DFT results

Within r2SCAN+rVV10, NO2 adsorbed on bare Cu(111) (coverage 1.14 per nm², intact) is found to have a minimum O-Cu distance between adsorbate O and surface Cu of 1.99 angstrom and a largest adsorption-induced change in N-O bond length of 0.058 angstrom.